First-principles data

* hexagonal Te2Se (P63mc): r²SCAN+D3(BJ) calculated band gap Eg 0.6 eV
* orthorhombic SnNi5 (100) (Cmmm), film thickness 3.7 Å: HSE06 (remark: doubtful) work function 4.4 eV
* cubic Cd4STe3 (P-43m): HSE06 cell length a 6.393 angstrom, crystal density 5.494 g cm⁻³, mean nearest-neighbour distance 2.688 angstrom, average nearest-neighbor distance around Cd (CN = 4) 2.771 angstrom
* tetragonal Fr4OCl2 (100) (I4/mmm), film thickness 5.8 Å: HSE06 γ_surf 0.0 J/m^2
* monoclinic Ta3Zr2C5 (C2/m), N_{C} defect (site 3 of 3), 1 of 15 replaced: r²SCAN+SOC N(E) within ~0.4 eV of EF 0.237 states/eV per atom
* tetragonal ZnMg2N2 (100) (I4/mmm), film thickness 4.7 Å: LDA work function 4.1 eV
* SnAg5Sc6, thin (001)-oriented layer, ~7 Å slab cut parallel to {110} of the cubic parent structure, with Cd occupying the outermost Ag sites: r2SCAN work function 4.1 eV
* monoclinic AlGa2Ni (P21/m), Vac_{Al}^× defect, 24-atom cell, μi = μi(pure element): PBEsol E_f 1.1 eV
* Zr15TaHg16 (I4/mmm): r2SCAN N(E) within ~0.4 eV of EF 0.874 states/eV per atom
* orthorhombic NbTi2B4 (Immm): PBEsol softest optical mode frequency at q = 0 (negative if unstable) 238.0 1/cm
* triclinic TaZrSr2O6 (P-1), substitutional vanadium impurity at the Ta site, 1 of 4 replaced: r2SCAN cell length a 5.731 angstrom, cell length b 5.730 angstrom, lattice constant c 5.742 angstrom, avg. dopant–NN distance (6 neighbors) 2.071 angstrom, change in average atomic volume -0.820 %
* Co7Nb2, thin (001)-oriented layer, around 12 Å in thickness: PBEsol calculated band gap Eg 0.0 eV
* VMoPtNi (Pmmm), Nb substituting for V, 1 in 8: vdW-DF (remark: doubtful: it includes the strain energy of another functional's geometry) substitution energy E_sub 0.0 eV
* trigonal IrTiSi (P31m), Vac_{Ti}^× defect, 27-atom cell, μi = μi(pure element): r²SCAN+SOC (remark: doubtful: it includes the strain energy of another functional's geometry) E_f 3.0 eV
* tetragonal TiHf4N4 (001) (I4/m), film thickness 4.5 Å: WC N(E) within ~0.2 eV of EF 0.395 states/eV per atom
* Ni3CuSn3 (Cm), (010) surface, 8.1 Å film: LDA N(E) within ~0.2 eV of EF 0.642 states/eV per atom
* KGeF3 (P21/m), (010) surface, 11.2 Å film: SOGGA CBM depth below vacuum 1.7 eV
* 3R-AlCuO2, Ga_{Al} defect, 1 of 7 replaced: HSE06 calculated largest eigenvalue gap in the neighborhood of the Fermi level 3.372 eV, calculated electronic gap between occupied and empty levels 3.372 eV
* Zr2VC (P63/mmc), (10-10) surface, 11.1 Å film: PBEsol (remark: doubtful: the cells may differ in a second way, such as a distortion that only some of them made, so their differences needn't come from the stated change) maximum local spin moment 1.465 Bohr magnetons
* hexagonal Al5W (P6322), Rh_{W} defect, 1 of 8 replaced: r2SCAN N(E) within ~0.4 eV of EF 0.211 states/eV per atom
* tetragonal La4Sr (110) (I4/mmm), film thickness 7.8 Å: HSE06 (remark: doubtful: it includes the strain energy of another functional's geometry) γ_surf 0.6 J/m^2
* M-carbon (C) (C2/m), Vac_{C}^× defect (site 4 of 4), 32-atom cell, μi = μi(pure element): SCC-DFTB (tight binding) E_f 7.0 eV
* orthorhombic Nb2TaSi6 (C222): PBEsol calculated band gap Eg 0.0 eV
* rhombohedral SnPb6Te7 (R-3), P_{Te} defect (next to 5 Pb and 1 Sn), 1 of 14 replaced: r2SCAN cell length a 12.08 angstrom, lattice constant c 11.26 angstrom, avg. dopant–NN distance (6 neighbors) 2.975 angstrom, change in average atomic volume -2.396 %
* monoclinic Sc3GeTe2 (010) (C2/c), film thickness 18.1 Å: HSE06 work function 3.5 eV
* WMo2Cr (P4/mmm), Nb substituting for Mo, 1 in 16: r²SCAN-L (remark: doubtful: it includes the strain energy of another functional's geometry) substitution energy E_sub -0.2 eV
* rhombohedral MoTa6 (R-3): r2SCAN N(E) within ~0.2 eV of EF 1.048 states/eV per atom
* orthorhombic AlGaAs2 (Imm2): r2SCAN cell volume per atom 19 Å³ per atom
* cubic CoMn3Si (001) (P213), film thickness 6.0 Å: HSE06 (remark: doubtful: it includes the strain energy of another functional's geometry) γ_surf 1.3 J/m^2
* Chevrel-phase BiMo6Se8, S_{Se} defect (4-fold site), 1 of 16 replaced: HSE06 (remark: doubtful: it includes the strain energy of another functional's geometry) substitution energy E_sub -0.2 eV
* Pd2Au2Ag3 (C2/m), (110) surface, 11.0 Å film: PBEsol calculated band gap Eg 0.0 eV
* tetragonal ZnLaGe (I-4m2): r2SCAN cell volume per atom 23 Å³ per atom